Formula & Symmetry & Case & Method & Remark & Result & experimental value \\
\hline
ordered W$_{0.5}$Mo$_{0.5}$S$_{2}$ & - & freestanding sheet, uniaxial strain of +1% in the sheet plane, transverse to the shortest primitive vector & TPSS & - & ionization potential 5.9 eV & - \\
Pb4Zn2SeTe5 & Pm & +1% uniaxial strain along [100] & GGA-PBE & - & energy relative to the unstrained cell 0.077 meV/atom; uniaxial stress, positive in tension 0.109 GPa & - \\
ordered W$_{0.75}$Mo$_{0.25}$SSe & Cm & (100)-plane biaxial strain: +0.8% & SevenNet-l3i5+D3(BJ) (machine-learned potential) & - & energy relative to the unstrained cell 1.614 meV/atom; mean in-plane stress, positive in tension 1.738 GPa & - \\
β-SnTe & - & at 6 GPa & HSE & doubtful: the step to a band edge, which was taken from another method's bands, may not hold here & calculated band gap 0.0 eV & SnTe (NaCl type, Fm-3m) at ambient pressure: band gap = 0.3 eV \\